Rb4Fe2O5 in C2/c, (11-1) surface, outermost layer RbO, subsurface Rb, from the bulk band edges by HSE06 → electron affinity -0.03 eV
Sr2RhN in P4/mmm, (100) surface, outermost layer a half layer of Sr, subsurface SrRhN by r2SCAN+rVV10 → outer atoms move out from slab middle (Sr) -0.25 Å
Ni0.083Mg0.917Ta2O6 in P42/mnm, random alloy by r2SCAN+U → volume 11.4 Å³/atom
B2CS in I-42d, (102) surface, outermost layer B, subsurface B2C2S2, from the bulk band edges by r2SCAN → ionization energy 5.53 eV